We ran SevenNet-0 (machine-learned potential) on TiAuSi2 [P4/mmm] (remark: doubtful: it relaxed to a cell whose proportions differ from the given one's by over 8%; without LO-TO splitting) and found that its maximum zone-center phonon frequency (no LO-TO splitting) is 298 cm-1.